DFT results

wurtzite GaN (P63mc), Li on Ga's site next to Sc on Ga's site, charge -1, spin 1/2, about C1 symmetry, nucleus: Ga with 4 N at 1.92 to 1.95 Å, 1.95 Å from the atom with the most spin; r2SCAN on HSE06 geometries (remark: the isotropic part lacks core polarization; in a test radical the isotropic part was over 25% off the all-electron value); gallium-69 contact hyperfine constant: -94.9 MHz; b(⁶⁹Ga) (axial hf term, A∥ = a + 2b): 2.41 MHz
zinc-blende GaAs (F-43m), Zn on Ga's site next to a vacancy of As, charge +1, spin 1/2, about Cs symmetry, nucleus: Ga with 3 As at 2.40 to 2.41 Å, 4.24 Å from the atom with the most spin, mean of 2 alike; r2SCAN on HSE06 geometries (remark: this charge is never the stable one; the isotropic part lacks core polarization; in a test radical the isotropic part was over 25% off the all-electron value); gallium-69 contact hyperfine constant: 27.1 MHz; b(⁶⁹Ga) (axial hf term, A∥ = a + 2b): 15.3 MHz
monoclinic gallium(III) oxide, Li_Ga defect, charge +1, spin 3/2, on the Ga site with 4 O at a mean 1.84 Å, about Cs symmetry, nucleus: Ga with 4 O at 1.82 to 1.89 Å, 3.54 Å from the atom with the most spin, mean of 2 alike; PBEsol on HSE06 geometries (remark: the ground state is unsure; the isotropic part lacks core polarization); gallium-69 contact hyperfine constant: -24.0 MHz; b(⁶⁹Ga) (axial hf term, A∥ = a + 2b): 0.46 MHz
zinc-blende gallium(III) phosphide, Pt_Ga defect, charge +1, spin 1, about Cs symmetry, nucleus: Ga with 4 P at 2.35 to 2.38 Å, 3.86 Å from the atom with the most spin, mean of 2 alike; PBEsol on HSE06 geometries (remark: the ground state is unsure; rough, as it's sensitive to the k-mesh; the isotropic part lacks core polarization); gallium-69 contact hyperfine constant: 38.0 MHz; b(⁶⁹Ga) (axial hf term, A∥ = a + 2b): 3.53 MHz